Computed values

compound  symmetry  case  method  density of states N(E) averaged over approximately EF ± 0.2 eV [states/eV per atom]
niobium molybdenum lead germanide (Nb₃Mo₃PbGe)  R3, #146  +3% uniaxial deformation along [0001]  OFR2  0.450
Nb-Mo-Sn compound Nb₅MoSn₂  P4̄m2, #115  -  HSE06  0.685